First-principles data

Formula & Space group & System & Theory & Remark & Result \\
\hline
arsenic selenide (As$_{2}$Se$_{3}$) & C2/m & Co$_{As}$ defect, Wyckoff position 4i, 6-fold coordinated by Se, average bond length 2.68 Å & DD-RSH-CAM & this charge state isn't settled & d$_{min}$(Co–Se), q = -1 2.60 Å; off-center displacement of Co (charge state -1) 0.12 Å; d$_{min}$(Co–Se), q = -3 2.61 Å; off-center displacement of Co (charge state -3) 0.23 Å \\
GeAsSe & Pnna & Co$_{i}$ defect & HSE06 & - & d$_{min}$(Co–Se), q = +2 2.45 Å; d$_{min}$(Co–As), q = +1 2.40 Å; d$_{min}$(Co–Ge), q = -1 2.31 Å \\